Calculated properties

crystal & space group & system & method & remark & result \\
\hline
La2InGe & Amm2 & - & PET-OMat-S (machine-learned potential) & without LO-TO splitting & maximum zone-center phonon frequency (no LO-TO splitting) 158 1/cm \\
stannite-type Cu2CoGeS4 & - & boron incorporated on the germanium sublattice (B(Ge)), 1/4 substitution & DFT (PBEsol) & not the ground state; doubtful: the moment doesn't fit the electron count, so bands are partly filled on this k-mesh & N(E) within ~0.4 eV of EF 0.512 states/eV per atom; spin polarization near the Fermi level -24.03 %; net spin magnetisation per cell 9.883 Bohr magnetons; maximum spin magnetic moment on a single atom 1.814 Bohr magnetons \\
CaInAs & P4/nmm & (100) surface, 12.5 Å film & r²SCAN+SOC & doubtful & vacuum work function 3.86 eV \\
RuPdGa2 & - & (110) thin film, ca. 9 Å thick, outermost gallium exchanged for indium & HSE06 hybrid DFT & - & N(E) within ~0.2 eV of EF 0.304 states/eV per atom \\